Computed values

Q: What does r²SCAN give for interstitial H in α-SnO (P4/nmm) (charge +1, C1 but nearly Cs symmetry, local vibrational mode: the 2nd highest of 3, a bend or wag of H across its bond to O) (remark: the structure may be metastable in r2SCAN)?
A: The mode kinetic energy fraction on the defect H is 0.98 and the angle between the c axis and the displacement of the defect H atom is 89 degrees.

Task: estimate the r²SCAN result for C incorporated on the As sublattice adjacent to a vacancy on the As sublattice in aluminum arsenide (charge +2, Cs symmetry, local vibrational mode: the 7th highest of 8, in a phonon gap) (remark: the structure may be metastable in r2SCAN).
Answer: squared amplitude of the normalized mass-weighted eigenvector on a nearby As atom (3rd largest value among 3 such atoms) 0.02

Task: estimate the r²SCAN result for Al on La's site next to a vacancy of O in hexagonal La2O3 (P-3m1) (charge -1, at a 4-fold site of O, C1 but nearly Cs symmetry, local vibrational mode: the highest of 2).
Answer: normalized kinetic energy distribution (KED) weight in the mode for a neighboring O atom 1.84 Å away from the defect's Al 0.39, mode kinetic energy fraction on the defect Al 0.29, normalized kinetic energy distribution (KED) weight in the mode for a neighboring O atom 1.85 Å away from the defect's Al 0.14 and angle between the c axis and the displacement of the defect Al atom 90 degrees

Q: What does r²SCAN give for P on Te's site next to a vacancy of Cd in zinc-blende CdTe (F-43m) (charge -2, C3v symmetry, local vibrational mode: the highest of 2, 2-fold degenerate)?
A: The mode kinetic energy fraction on the defect P is 0.88, the kinetic energy fraction of the mode localised on the largest contributor of the 3 Cd neighbours at 2.52 Å from the defect P is 0.04, the kinetic energy fraction of the mode localized on the 2nd largest contributor of the 3 Cd neighbors at 2.52 Å from the defect P is 0.04 and the fraction of the mode's kinetic energy on a Cd atom 2.52 Å from the defect's P atom (3rd largest fraction among 3 such atoms) is 0.04.